Simulation summary

When interstitial O in a stack with an a-Ta2O5 dielectric, TiN(001) top and bottom electrodes and 5.2 extra O per nm² (8.7 Å from the outermost electrode plane at interface 1, in a-Ta2O5, 8.6×10¹³ cm⁻²) is calculated with DFT-HSE06 (remark: one site in one model), the stable charge state for E_F at the electrode Fermi level is -2 e, the Bader electron transfer from the defect to the electrode is -0.51, the minimum bond length at the O atom (O–Ta bond) is 2.050 Å and the net Bader charge of the O atom is -1.33 e.